Simulation summary

Q: What does PET-MAD-S 1.6+D3(BJ) (machine-learned potential) give for InGaAlTe3 (Cm) ((001) in-plane biaxial strain of +0.8%)?
A: The strain energy Es is 0.749 meV/atom and the average in-plane normal stress (+ tensile, − compressive) is 0.463 GPa.

Task: estimate the PET-MAD-S 1.6 (machine-learned potential) result for GeSi5 (P3m1) (ε_[11-20] = +1.2%, uniaxial).
Answer: strain energy Es 1.327 meV/atom and uniaxial stress (tension positive) 1.687 GPa

Q: What does PBEsol give for Ag6AsPO8 (R3) (-4.5% biaxial strain in the (10-10) plane)?
A: The strain energy Es is 6.655 meV/atom and the average in-plane normal stress (+ tensile, − compressive) is -1.129 GPa.

Task: estimate the Stillinger-Weber (force field) result for Hg2Cd6S7Se (P3m1) ((11-20) in-plane biaxial strain of +2%).
Answer: strain energy Es 7.630 meV/atom and average in-plane normal stress (+ tensile, − compressive) 2.380 GPa